Task: estimate the optB88-vdW//r²SCAN+rVV10 result for the reaction O-H* + MoO2Cl2 → O-MoO2Cl* + HCl at a full inhibitor layer of (dimethylamino)trimethylsilane (bound by SiMe3(NMe2) + H* → SiC3H9* + C2H7N; 2.8 per nm²), less one molecule per cell, on amorphous SiO2 with 4.1 OH/nm² (1.45 nm² cell) (remark: not checked against measurements; one patch of a glass that a learned potential made; the slab has a lower form).
Answer: transition-state energy referenced to the reactants at infinite separation 0.21 eV, activation barrier from the adsorbed state 0.74 eV, adsorbed-product state energy with respect to the isolated reactants -0.26 eV and ΔE, separated reactants → separated products 0.09 eV